Relaxed structures from a DFT study of Ta on Al's site near the interface of amorphous Al2O3 on amorphous InGaZnO4

They can include metastable forms and reference structures, such as a clean host or a free molecule. Learned potentials proposed many of the starting structures, and made any amorphous part.

A periodic cell (Al51Ga20In20O158TaZn20, charge +2), relaxed in r2SCAN:
270
Lattice="11 0 0 0 11 0 0 0 25.6374" pbc="T T T"
O 0.317 9.998 0.208
In 2.626 3.977 0.485
Zn 3.413 0.655 0.697
O 6.992 6.445 0.739
Zn 6.191 10.459 0.872
O 5.443 8.583 0.963
O 3.987 5.525 1.093
O 1.438 7.796 1.13
In 9.507 9.04 1.053
O 5.871 3.18 1.197
O 9.193 4.426 1.205
Ga 5.769 5.108 1.236
In 3.555 7.635 1.15
In 0.132 6.147 1.262
O 10.804 1.17 1.55
Zn 10.729 3.099 1.472
O 2.98 2.279 1.719
O 3.245 9.98 1.692
Zn 1.415 9.709 1.835
O 0.955 4.416 2.222
O 9.635 7.279 2.45
O 5.679 0.228 2.542
O 8.726 10.274 2.535
Ga 5.973 2.061 2.621
Zn 8.393 5.543 2.786
Ga 10.205 0.253 3.013
O 6.35 5.443 3.04
O 4.236 7.659 3.161
O 7.603 1.816 3.393
O 0.297 9.682 3.415
Ga 2.858 2.052 3.536
O 1.037 6.673 3.635
In 4.162 9.873 3.605
O 4.707 2.604 3.912
Ga 10.661 7.883 3.923
Ga 1.319 4.829 4.016
In 7.316 10.782 4.132
O 2.805 0.382 4.239
Zn 4.979 4.644 4.182
O 9.306 4.571 4.235
Zn 2.822 7.094 4.344
In 6.008 7.292 4.339
Zn 8.894 2.732 4.351
O 10.295 1.291 4.496
O 1.659 3.012 4.532
O 3.183 5.169 4.616
O 5.907 9.342 4.607
Zn 1.453 10.165 5.001
O 7.877 6.933 5.124
O 2.851 8.832 5.159
O 6.199 4.098 5.625
O 8.673 10.055 5.556
Ga 5.521 2.385 5.684
O 10.638 8.146 5.705
O 6.547 0.924 5.83
Zn 0.133 3.039 5.873
O 0.819 4.98 5.927
In 8.297 5.046 6.012
O 4.995 6.783 6.157
In 9.784 0.523 6.445
O 9.297 2.703 6.497
In 2.714 4.123 6.503
O 3.945 2.326 6.642
In 8.671 8.243 6.647
Zn 0.3 6.621 6.777
O 0.842 10.785 6.768
In 3.893 8.342 6.928
Zn 2.583 0.948 7.172
O 4.163 10.438 7.295
O 1.333 2.636 7.382
O 9.452 6.341 7.427
Zn 5.657 5.448 7.46
O 1.747 7.729 7.629
In 6.38 10.844 7.61
O 7.428 4.541 7.856
O 7.069 8.864 7.86
Ga 0.84 9.339 7.959
O 8.492 0.498 8.103
O 4.017 4.512 8.073
In 8.08 2.608 8.401
O 6.064 1.908 8.531
Ga 4.377 2.726 8.615
O 10.131 9.079 8.641
O 4.209 8.363 9.041
O 3.301 1.194 9.143
Zn 8.59 5.554 9.064
In 0.383 3.092 9.207
Ga 3.907 10.262 9.194
O 5.94 6.169 9.321
O 1.988 9.788 9.378
O 9.459 3.774 9.547
O 10.993 1.102 9.63
Zn 2.319 7.624 9.59
In 6.318 8.199 9.699
O 5.708 10.452 9.791
In 9.357 10.931 9.972
O 1.947 3.962 10.11
Zn 1.685 0.47 10.247
Ga 10.046 7.915 10.165
O 8.379 7.083 10.252
O 4.665 3.412 10.429
Ga 4.766 5.292 10.403
O 0.558 6.939 10.384
Zn 6.116 1.305 10.516
O 8.056 1.511 10.535
O 3.269 6.43 10.788
Ga 3.048 2.988 11.329
O 9.811 9.397 11.31
In 1.381 5.405 11.647
In 9.145 2.799 11.737
O 2.229 1.422 11.771
O 3.411 9.374 11.84
O 5.935 8.525 11.935
Zn 7.592 6.287 11.979
Ga 4.28 7.542 11.99
O 10.962 3.713 12.064
O 5.507 5.96 12.057
O 5.222 1.26 12.214
O 8.163 4.53 12.39
Zn 5.021 10.361 12.388
O 2.938 4.249 12.618
O 10.157 1.119 12.791
Ga 0.978 1.272 13.103
Ga 9.838 8.934 13.105
O 8.34 7.751 13.206
Ga 2.307 9.105 13.319
O 0.58 8.237 13.403
Zn 4.444 4.952 13.477
O 3.29 7.332 13.498
Ga 5.964 2.043 13.671
O 7.827 2.183 13.74
O 0.641 5.566 13.657
Al 0.002 3.968 13.831
Ga 6.736 8.449 13.758
O 1.524 10.731 13.915
O 5.927 3.839 14.026
O 6.277 10.203 14.035
Al 7.789 4.067 14.057
O 1.018 2.626 14.318
O 9.52 9.918 14.598
Al 0.681 6.956 14.652
In 9.321 1.042 14.797
O 9.507 3.845 14.809
O 7.504 5.576 15.038
O 3.153 9.231 15.079
O 5.779 7.617 15.203
O 5.346 1.449 15.348
Al 3.691 7.51 15.314
O 4.181 5.703 15.359
O 10.245 7.214 15.613
Al 1.978 10.42 15.65
Al 6.202 10.927 15.644
O 2.019 6.763 15.736
O 3.096 3.398 15.819
Al 5.875 5.68 15.842
Al 1.421 2.528 16.081
Al 2.517 5.049 16.09
Al 8.686 6.471 16.051
Al 9.863 8.954 16.069
O 7.841 0.275 16.213
O 2.259 0.996 16.269
O 8.221 8.225 16.349
O 10.564 1.863 16.411
Al 4.621 2.751 16.389
O 0.728 4.257 16.398
O 0.504 9.636 16.358
Al 9.888 3.568 16.659
O 5.778 4.082 16.78
O 5.566 9.758 16.785
Al 6.545 8.218 16.907
O 8.111 2.764 17.18
O 8.961 5.115 17.19
O 4.012 7.674 17.267
O 6.685 6.384 17.363
Al 7.334 4.268 17.595
O 2.748 10.147 17.657
Al 7.928 1.124 17.758
Al 4.222 9.317 17.823
O 4.305 1.886 17.882
O 2.644 5.211 17.85
Al 2.641 1.017 18.109
O 1.558 2.51 18.084
Al 1.009 9.544 18.065
Al 2.798 6.873 18.309
O 10.298 3.455 18.533
Al 1.189 4.296 18.465
O 10.205 9.041 18.518
O 1.416 7.915 18.555
O 6.517 0.523 18.671
O 9.353 0.775 18.735
Al 10.916 1.764 18.683
O 6.795 8.493 18.691
O 0.891 0.155 18.834
O 0.156 5.699 18.91
Al 7.25 6.783 19.112
Al 9.499 5.002 19.228
O 7.5 4.653 19.314
O 8.975 6.785 19.334
Al 10.734 7.395 19.26
Al 5.093 1.453 19.414
O 4.591 9.331 19.609
Al 9.509 10.255 19.622
Al 6.43 9.933 19.777
O 3.371 0.824 19.859
O 3.549 6.721 19.902
O 1.992 4.206 20.235
O 5.995 6.353 20.309
O 5.905 2.772 20.405
O 0.473 1.867 20.471
O 8.032 10.164 20.513
Al 1.008 0.145 20.707
Al 6.156 4.587 20.669
Al 4.895 7.746 20.667
O 2.11 9.694 20.849
O 5.585 0.288 20.905
O 9.772 4.72 21.01
Al 3.033 5.431 20.986
O 0.147 7.432 20.985
O 10.487 10.3 21.041
Al 3.775 10.424 20.951
Al 1.41 2.987 21.38
O 6.273 8.712 21.398
Al 6.561 1.622 21.673
O 4.455 4.601 21.747
Al 1.703 8.112 21.744
Al 0.216 5.72 21.769
O 3.722 8.193 21.989
O 8.226 2.168 22.133
O 1.967 6.289 22.068
Al 7.654 9.506 22.113
Al 8.768 3.896 22.178
O 7.162 4.715 22.16
O 2.771 2.359 22.385
O 1.027 0.375 22.527
O 0.684 4.011 22.557
Al 10.651 10.174 22.82
O 3.841 10.876 22.79
Al 4.173 3.257 22.896
O 9.141 9.009 22.941
O 7.147 0.056 23.034
O 5.564 2.105 23.106
Al 2.455 0.849 23.303
O 10.441 6.028 23.314
O 0.783 8.785 23.27
Al 6.653 5.64 23.573
Al 4.212 8.104 23.636
Al 8.428 1.221 23.696
Al 9.549 7.433 23.702
Al 5.394 10.998 23.666
O 9.289 3.868 23.879
O 7.841 6.934 23.899
O 9.951 0.431 24.07
O 5.325 6.744 24.058
O 5.531 9.244 24.058
Al 0.059 4.293 24.159
O 4.075 3.35 24.665
O 6.586 4.372 24.821
O 2.911 8.201 24.782
O 2.044 0.787 24.98
Al 5.765 2.594 25.042
Al 1.103 8.449 25.015
O 7.618 2.008 25.07
O 0.255 2.754 25.209
O 5.22 0.757 25.308
O 1.134 5.208 25.28
O 10.317 7.656 25.316
Ta 6.61 7.929 25.278
Al 0.261 0.908 25.383
Ga 8.279 3.744 25.406
O 7.769 9.401 25.619

A periodic cell (Al51Ga20In20O158TaZn20, charge +1, net moment 1 μB), relaxed in r2SCAN:
270
Lattice="11 0 0 0 11 0 0 0 25.6374" pbc="T T T"
O 0.323 10.003 0.193
In 2.618 3.98 0.492
Zn 3.421 0.65 0.705
O 6.97 6.439 0.716
Zn 6.228 10.475 0.883
O 5.446 8.601 0.955
O 3.978 5.536 1.083
O 1.437 7.802 1.12
In 9.509 9.042 1.052
O 5.869 3.189 1.188
O 9.191 4.426 1.198
In 3.554 7.649 1.154
Ga 5.755 5.114 1.254
In 0.137 6.15 1.272
O 10.801 1.17 1.539
Zn 10.721 3.1 1.476
O 2.987 2.277 1.715
O 3.237 9.974 1.688
Zn 1.405 9.712 1.839
O 0.967 4.41 2.21
O 9.625 7.285 2.44
O 5.664 0.242 2.534
O 8.702 10.296 2.504
Ga 5.964 2.075 2.622
Zn 8.393 5.552 2.795
Ga 10.189 0.259 3.006
O 6.351 5.446 3.04
O 4.235 7.664 3.158
O 7.597 1.831 3.382
O 0.276 9.684 3.407
Ga 2.855 2.057 3.535
O 1.025 6.673 3.613
In 4.154 9.878 3.608
O 4.699 2.618 3.912
Ga 10.646 7.88 3.925
Ga 1.309 4.829 4.015
In 7.311 10.794 4.131
O 2.794 0.385 4.234
O 9.326 4.582 4.222
Zn 4.975 4.66 4.195
Zn 8.892 2.745 4.341
Zn 2.812 7.1 4.337
In 6.012 7.303 4.348
O 10.289 1.304 4.481
O 1.654 3.017 4.524
O 3.174 5.18 4.613
O 5.902 9.352 4.605
Zn 1.438 10.164 5
O 7.889 6.936 5.117
O 2.843 8.834 5.155
O 8.681 10.056 5.534
O 6.2 4.109 5.627
Ga 5.52 2.397 5.683
O 10.648 8.149 5.707
O 6.538 0.93 5.824
Zn 0.133 3.039 5.868
O 0.814 4.986 5.924
In 8.316 5.047 6.013
O 4.995 6.786 6.158
In 9.783 0.53 6.434
O 9.288 2.727 6.488
In 2.713 4.144 6.512
O 3.943 2.341 6.642
In 8.673 8.252 6.645
Zn 0.302 6.624 6.785
O 0.849 10.792 6.771
In 3.883 8.341 6.931
Zn 2.587 0.949 7.158
O 4.16 10.441 7.301
O 1.337 2.642 7.374
O 9.455 6.35 7.434
Zn 5.665 5.451 7.455
O 1.748 7.729 7.638
In 6.369 10.853 7.609
O 7.428 4.548 7.857
O 7.066 8.876 7.858
Ga 0.839 9.343 7.959
O 8.481 0.506 8.091
O 4.02 4.523 8.092
In 8.076 2.614 8.394
O 6.056 1.91 8.531
Ga 4.369 2.727 8.613
O 10.13 9.081 8.65
O 4.205 8.366 9.048
O 3.288 1.203 9.143
Zn 8.587 5.561 9.063
In 0.375 3.102 9.18
Ga 3.895 10.266 9.2
O 5.946 6.176 9.322
O 1.981 9.793 9.389
O 9.452 3.781 9.559
Zn 2.317 7.629 9.598
O 10.965 1.131 9.678
In 6.32 8.207 9.695
O 5.685 10.459 9.825
In 9.339 10.918 9.956
O 1.939 3.954 10.115
Zn 1.666 0.486 10.236
Ga 10.048 7.915 10.171
O 8.381 7.084 10.265
O 4.665 3.407 10.435
Ga 4.761 5.289 10.382
O 0.562 6.94 10.403
Zn 6.108 1.325 10.516
O 8.047 1.51 10.54
O 3.267 6.422 10.791
Ga 3.044 2.981 11.326
O 9.822 9.396 11.32
In 1.38 5.397 11.648
In 9.16 2.803 11.707
O 2.235 1.412 11.778
O 3.414 9.361 11.845
O 5.937 8.515 11.949
Zn 7.591 6.274 11.97
Ga 4.28 7.532 11.989
O 10.966 3.715 12.076
O 5.506 5.95 12.052
O 5.221 1.26 12.225
Zn 5.04 10.356 12.347
O 8.168 4.519 12.4
O 2.932 4.235 12.627
O 10.158 1.133 12.811
Ga 0.981 1.271 13.102
Ga 9.839 8.923 13.105
O 8.345 7.735 13.222
Ga 2.312 9.101 13.32
O 0.586 8.233 13.418
Zn 4.447 4.943 13.461
O 3.295 7.324 13.504
Ga 5.962 2.038 13.678
O 0.653 5.556 13.675
O 7.82 2.177 13.768
Al 0.004 3.96 13.837
Ga 6.737 8.443 13.753
O 1.525 10.727 13.919
O 5.925 3.836 14.041
O 6.289 10.197 14.037
Al 7.794 4.052 14.061
O 1.018 2.617 14.33
O 9.523 9.912 14.599
Al 0.69 6.951 14.66
In 9.325 1.037 14.798
O 9.514 3.839 14.822
O 7.511 5.56 15.047
O 3.153 9.224 15.087
O 5.783 7.606 15.206
Al 3.696 7.503 15.313
O 5.348 1.439 15.358
O 4.181 5.694 15.36
O 10.254 7.207 15.621
Al 1.976 10.414 15.648
Al 6.211 10.919 15.641
O 2.025 6.759 15.749
O 3.099 3.389 15.827
Al 5.876 5.665 15.835
Al 8.693 6.463 16.049
Al 1.424 2.522 16.088
Al 2.525 5.043 16.091
Al 9.865 8.948 16.065
O 7.848 0.268 16.22
O 2.259 0.987 16.276
O 10.568 1.857 16.43
Al 4.624 2.742 16.393
O 0.734 4.251 16.412
O 8.226 8.215 16.354
O 0.504 9.633 16.363
Al 9.89 3.563 16.664
O 5.777 4.073 16.787
O 5.573 9.751 16.784
Al 6.545 8.206 16.902
O 8.112 2.763 17.187
O 8.967 5.113 17.197
O 4.019 7.669 17.269
O 6.685 6.372 17.365
Al 7.334 4.27 17.594
O 2.752 10.14 17.667
Al 7.93 1.121 17.76
Al 4.228 9.313 17.82
O 4.305 1.878 17.887
O 2.651 5.205 17.853
Al 2.643 1.01 18.114
O 1.564 2.506 18.089
Al 1.012 9.54 18.068
Al 2.8 6.869 18.304
O 10.301 3.452 18.537
Al 1.19 4.293 18.461
O 10.209 9.039 18.527
O 1.417 7.91 18.552
O 6.518 0.517 18.671
O 9.352 0.772 18.74
Al 10.917 1.76 18.675
O 6.795 8.486 18.689
O 0.892 0.153 18.833
O 0.157 5.697 18.905
Al 7.251 6.776 19.11
Al 9.502 4.998 19.227
O 7.502 4.651 19.315
O 8.976 6.782 19.336
Al 10.735 7.391 19.259
Al 5.094 1.446 19.418
O 4.594 9.328 19.607
Al 9.512 10.254 19.626
Al 6.433 9.926 19.776
O 3.371 0.818 19.864
O 3.548 6.72 19.9
O 1.988 4.207 20.236
O 5.992 6.349 20.303
O 5.907 2.767 20.403
O 0.474 1.867 20.468
O 8.033 10.16 20.513
Al 1.011 0.147 20.707
Al 6.156 4.582 20.667
Al 4.896 7.743 20.662
O 2.108 9.691 20.843
O 5.587 0.283 20.904
O 9.776 4.716 21.007
Al 3.032 5.43 20.984
O 0.15 7.427 20.982
O 10.49 10.303 21.043
Al 3.775 10.415 20.954
Al 1.407 2.987 21.381
O 6.277 8.706 21.392
Al 6.562 1.617 21.674
O 4.455 4.597 21.74
Al 1.702 8.113 21.743
Al 0.217 5.718 21.771
O 3.724 8.201 21.981
O 8.226 2.169 22.129
O 1.971 6.29 22.069
Al 7.654 9.504 22.114
Al 8.769 3.898 22.178
O 7.166 4.72 22.152
O 2.772 2.361 22.38
O 1.034 0.375 22.524
O 0.686 4.013 22.558
Al 10.654 10.176 22.823
O 3.842 10.877 22.788
Al 4.172 3.258 22.896
O 9.144 9.01 22.935
O 7.148 0.057 23.029
O 5.561 2.103 23.1
Al 2.459 0.853 23.304
O 10.432 6.027 23.306
O 0.788 8.786 23.263
Al 6.656 5.641 23.57
Al 4.21 8.103 23.629
Al 8.431 1.224 23.695
Al 9.546 7.434 23.703
Al 5.394 10.999 23.669
O 9.291 3.86 23.877
O 7.839 6.938 23.889
O 5.323 6.744 24.04
O 5.531 9.242 24.043
O 9.955 0.435 24.061
Al 0.059 4.291 24.163
O 4.072 3.352 24.661
O 6.59 4.359 24.796
O 2.911 8.204 24.774
O 2.052 0.792 24.979
Al 5.763 2.599 25.041
Al 1.102 8.451 25.012
O 7.618 2.004 25.068
O 0.261 2.755 25.206
O 5.226 0.758 25.305
O 1.13 5.215 25.275
O 10.319 7.662 25.307
Ta 6.601 7.934 25.272
Al 0.268 0.909 25.384
Ga 8.275 3.743 25.406
O 7.774 9.397 25.6

A periodic cell (Al51Ga20In20O158TaZn20, charge +2), relaxed in HSE06:
270
Lattice="11 0 0 0 11 0 0 0 25.6374" pbc="T T T"
O 0.304 9.99 0.198
In 2.659 3.995 0.471
Zn 3.399 0.675 0.679
O 6.978 6.449 0.708
Zn 6.154 10.444 0.842
O 5.425 8.568 0.912
In 9.504 9.03 1.044
O 3.995 5.535 1.07
In 3.555 7.637 1.125
O 1.447 7.787 1.106
O 5.876 3.182 1.186
O 9.178 4.412 1.195
Ga 5.773 5.112 1.222
In 0.142 6.147 1.242
Zn 10.743 3.102 1.45
O 10.816 1.163 1.546
O 2.973 2.305 1.705
O 3.248 9.993 1.673
Zn 1.419 9.71 1.809
O 0.936 4.436 2.229
O 9.667 7.272 2.433
O 5.682 0.227 2.514
Ga 5.981 2.05 2.602
O 8.758 10.249 2.55
Zn 8.401 5.509 2.78
Ga 10.223 0.25 3.009
O 6.345 5.458 3.024
O 4.236 7.672 3.132
O 7.598 1.796 3.389
O 0.325 9.685 3.406
Ga 2.866 2.058 3.522
O 1.066 6.684 3.64
In 4.165 9.88 3.576
O 4.715 2.592 3.895
Ga 10.691 7.891 3.897
Ga 1.345 4.84 4.009
In 7.325 10.776 4.119
O 2.814 0.383 4.2
Zn 4.998 4.625 4.173
O 9.261 4.547 4.26
Zn 2.847 7.098 4.336
In 5.99 7.301 4.324
Zn 8.861 2.701 4.398
O 10.294 1.278 4.497
O 1.676 3.021 4.522
O 5.915 9.344 4.543
O 3.203 5.166 4.613
Zn 1.478 10.175 4.998
O 7.84 6.937 5.12
O 2.876 8.84 5.152
O 6.206 4.073 5.613
O 8.65 10.066 5.575
Ga 5.518 2.366 5.67
O 10.61 8.142 5.675
O 6.547 0.912 5.83
Zn 0.133 3.06 5.867
O 0.841 4.988 5.915
In 8.262 5.069 6.002
O 4.999 6.808 6.152
In 9.788 0.512 6.442
O 9.311 2.671 6.503
In 2.72 4.105 6.482
O 3.952 2.317 6.635
In 8.653 8.238 6.612
Zn 0.296 6.636 6.751
O 0.844 10.782 6.768
In 3.89 8.354 6.922
Zn 2.582 0.965 7.192
O 4.195 10.437 7.284
O 1.331 2.649 7.378
O 9.442 6.357 7.398
Zn 5.64 5.463 7.474
O 1.74 7.749 7.629
In 6.412 10.845 7.611
O 7.431 4.55 7.842
O 7.099 8.872 7.874
O 4.012 4.496 8.041
Ga 0.854 9.358 7.981
O 8.514 0.512 8.112
In 8.092 2.618 8.39
O 6.087 1.918 8.549
Ga 4.398 2.732 8.616
O 10.161 9.106 8.682
Zn 8.619 5.556 9.041
O 4.218 8.369 9.021
O 3.321 1.201 9.137
In 0.384 3.078 9.199
Ga 3.931 10.27 9.165
O 5.929 6.176 9.335
O 2.024 9.806 9.377
O 9.472 3.767 9.519
Zn 2.327 7.628 9.59
O 0.028 1.102 9.662
In 6.311 8.199 9.689
O 5.723 10.445 9.771
In 9.391 10.937 9.967
O 1.907 3.98 10.12
Ga 10.048 7.93 10.187
Zn 1.724 0.474 10.274
O 8.399 7.071 10.254
O 4.635 3.438 10.424
Ga 4.771 5.309 10.438
O 0.562 6.959 10.41
Zn 6.163 1.274 10.522
O 8.101 1.504 10.553
O 3.278 6.451 10.8
Ga 3.023 3.023 11.323
O 9.795 9.407 11.329
In 1.359 5.416 11.656
O 2.238 1.451 11.795
In 9.153 2.789 11.771
O 5.929 8.525 11.935
O 3.407 9.378 11.885
Zn 7.611 6.279 11.984
Ga 4.275 7.553 12.011
O 10.947 3.727 12.085
O 5.51 5.969 12.078
O 5.276 1.253 12.222
O 8.159 4.513 12.405
Zn 5.012 10.366 12.422
O 2.933 4.285 12.606
O 10.178 1.145 12.845
Ga 1 1.286 13.139
Ga 9.83 8.934 13.12
O 8.331 7.758 13.212
O 0.573 8.246 13.433
Ga 2.303 9.101 13.355
Zn 4.444 4.951 13.49
O 3.295 7.335 13.522
Ga 5.977 2.043 13.689
O 0.628 5.577 13.66
O 7.836 2.184 13.771
Al 0.002 3.976 13.848
Ga 6.726 8.444 13.762
O 1.537 10.738 13.941
O 5.931 3.837 14.041
Al 7.794 4.064 14.074
O 6.269 10.19 14.058
O 1.037 2.651 14.336
O 9.514 9.919 14.612
Al 0.675 6.954 14.67
In 9.322 1.038 14.819
O 9.512 3.857 14.826
O 7.506 5.568 15.056
O 3.138 9.219 15.108
O 5.783 7.607 15.213
Al 3.684 7.5 15.332
O 5.346 1.445 15.358
O 4.181 5.698 15.377
O 10.235 7.21 15.623
O 2.014 6.747 15.747
Al 1.972 10.416 15.677
Al 6.2 10.923 15.659
O 3.099 3.394 15.844
Al 5.876 5.668 15.85
Al 1.419 2.531 16.102
Al 2.521 5.043 16.112
Al 8.676 6.468 16.074
Al 9.858 8.946 16.072
O 7.835 0.283 16.223
O 2.249 0.996 16.287
O 10.56 1.867 16.41
Al 4.622 2.744 16.405
O 0.732 4.256 16.422
O 8.221 8.222 16.368
O 0.493 9.632 16.373
Al 9.887 3.566 16.671
O 5.78 4.073 16.791
O 5.565 9.75 16.793
Al 6.538 8.207 16.912
O 8.114 2.765 17.195
O 8.963 5.112 17.205
O 4.005 7.669 17.274
O 6.692 6.373 17.365
Al 7.335 4.269 17.6
O 2.739 10.142 17.662
Al 7.926 1.126 17.768
Al 4.215 9.313 17.822
O 4.301 1.873 17.893
O 2.639 5.211 17.867
Al 2.635 1.013 18.121
O 1.553 2.507 18.096
Al 1 9.539 18.078
Al 2.789 6.872 18.315
O 10.3 3.455 18.542
Al 1.177 4.295 18.466
O 10.205 9.038 18.535
O 1.409 7.912 18.564
O 6.516 0.519 18.677
O 9.354 0.775 18.736
Al 10.916 1.764 18.693
O 6.774 8.474 18.696
O 0.886 0.152 18.841
O 0.15 5.699 18.916
Al 7.244 6.769 19.117
Al 9.496 5.004 19.228
O 7.491 4.655 19.318
O 8.969 6.782 19.334
Al 10.726 7.392 19.268
Al 5.088 1.438 19.421
O 4.583 9.33 19.605
Al 9.511 10.258 19.622
Al 6.423 9.923 19.776
O 3.368 0.811 19.864
O 3.548 6.721 19.902
O 1.98 4.209 20.238
O 5.987 6.346 20.311
O 5.902 2.763 20.403
O 0.474 1.862 20.476
O 8.028 10.158 20.5
Al 1.001 0.141 20.712
Al 6.144 4.58 20.667
Al 4.895 7.746 20.656
O 2.096 9.689 20.85
O 5.581 0.281 20.907
O 9.764 4.723 21.01
Al 3.028 5.43 20.98
O 0.139 7.425 20.99
O 10.477 10.304 21.044
Al 3.764 10.406 20.952
Al 1.405 2.987 21.377
O 6.273 8.713 21.384
Al 6.563 1.617 21.664
O 4.444 4.588 21.734
Al 1.692 8.108 21.739
Al 0.215 5.713 21.767
O 3.723 8.208 21.975
O 8.222 2.173 22.124
O 1.967 6.291 22.06
Al 7.65 9.509 22.1
Al 8.755 3.901 22.168
O 7.149 4.713 22.154
O 2.76 2.358 22.386
O 1.018 0.365 22.528
O 0.678 4.01 22.551
Al 10.641 10.169 22.818
O 3.829 10.876 22.786
Al 4.171 3.246 22.881
O 9.13 9.005 22.933
O 7.148 0.063 23.014
O 5.557 2.092 23.093
Al 2.443 0.846 23.297
O 10.451 6.026 23.315
O 0.766 8.776 23.264
Al 5.391 0.015 23.64
Al 6.654 5.64 23.564
Al 4.215 8.126 23.619
Al 8.424 1.225 23.681
Al 9.559 7.433 23.691
O 9.271 3.887 23.863
O 7.846 6.932 23.886
O 5.332 6.76 24.027
O 5.543 9.258 24.036
O 9.936 0.42 24.059
Al 0.044 4.277 24.148
O 4.08 3.351 24.648
O 6.582 4.372 24.809
O 2.909 8.204 24.761
O 2.023 0.799 24.971
Al 5.767 2.594 25.027
Al 1.098 8.45 25.002
O 7.614 2.012 25.05
O 0.189 2.734 25.185
Ta 6.613 7.925 25.247
O 5.212 0.763 25.287
O 1.128 5.161 25.286
O 10.319 7.652 25.309
Al 0.241 0.903 25.372
Ga 8.275 3.743 25.391
O 7.765 9.384 25.629
